Cu$_2$P$_2$Sn in #164 by PBEsol → E$_{form}$ -0.04 eV/atom
F5KZn2 in Immm by r2SCAN → calculated density 4.603 g/cm³, nearest-neighbor distance averaged over all atoms 2.142 Å, lattice parameter along the a axis 3.241 Å, cell length b 5.304 Å, length of lattice vector c 11.12 Å, mean bond length between the Zn site and its 7 nearest neighbours 2.115 Å
Ga$_4$V in #229 by LDA (remark: doubtful: it includes the strain energy of another functional's geometry) → E$_{form}$ -0.05 eV/atom
AgBa$_2$NiSb$_2$ in #187 by MACE-MPA-0 (machine-learned potential) → mean atomic volume 30.0 A^3/atom
kesterite Ag$_2$S$_4$SiZn by PBEsol → effective mass of electrons 0.19 mₑ
As2Sb2Se3Te3 in P2/m by r2SCAN+D3(BJ) (remark: doubtful: the gap is so narrow that the bands may be inverted) → orientationally averaged effective hole mass (harmonic average) 0.176 mₑ
SrCuFe2F8 in Cmmm by r2SCAN → max. atomic spin moment m$_s$ 3.929 μB
S$_2$Te in #194 by r2SCAN+D3(BJ) → total energy with respect to the P212121 structure 196.5 meV atom⁻¹
BaCF in C2/m, +1.5% shear strain between [100] and [010] by PBEsol → E$_{strain}$ 0.372 meV atom⁻¹, tangential stress 0.331 GPa
C4H5N3O5 in P-1, at 3 GPa by HISS (remark: doubtful) → orientationally averaged effective hole mass (harmonic average) 2.567 mₑ
Cd$_2$Hg$_2$SSe$_3$ in #156 by PET-OMAD-S (machine-learned potential) → Voigt–Reuss–Hill shear modulus 14.05 GPa, E$_{VRH}$ 38.69 GPa, elastic stiffness constant C$_{11}$ 71.34 GPa, elastic stiffness constant C$_{12}$ 45.26 GPa, elastic stiffness constant C$_{13}$ 38.65 GPa, elastic stiffness constant C$_{33}$ 82.21 GPa
C$_8$H$_{16}$N$_2$O$_8$S$_2$ in #2, pressurized to 6 GPa by MVS → computed band gap 3.53 eV
BrCl$_4$Cs$_2$IPt in #107 by HSE06 → computed band gap 2.12 eV
GaSH in Amm2, on the lattice of GaSF by HSEsol → computed direct band gap 3.972 eV
Ag$_2$CdSSnTe$_3$ in #1 by r2SCAN → mean atomic volume 31.4 A^3/atom
Mg$_2$O$_6$SbY in #146 by HSE06 → effective mass of electrons 0.43 mₑ